Simulation summary

We ran LDA on PdFeMn (P3m1) and found that its N(E) within ~0.2 eV of E_F is 1.235 states/eV per atom and its average Fermi velocity is 3.239 10⁵ m/s. When TiCrSiN (R3m) (ε_biax = -2% in the (0001) plane) is calculated with PBEsol, the N(E) within ~0.2 eV of E_F is 0.981 states/eV per atom, the average Fermi velocity is 2.255 10⁵ m/s, the spin polarisation near the Fermi level is -8.98 %, the largest local spin magnetic moment μ_spin is 0.296 μB, the strain energy per atom is 9.027 meV atom⁻¹ and the average of the two in-plane principal stresses (tension taken as positive) is -5.816 GPa. When Zn2PbSe3 (Immm) (keeping the HgZn2Se3 lattice) is calculated with PBEsol, the N(E) within ~0.2 eV of E_F is 0.170 states/eV per atom. When VBaO3 (Pm-3m) is calculated with r2SCAN, the N(E) within ~0.2 eV of E_F is 0.305 states/eV per atom, the spin polarisation near the Fermi level is 99.63 % and the largest local spin magnetic moment μ_spin is 1.063 μB.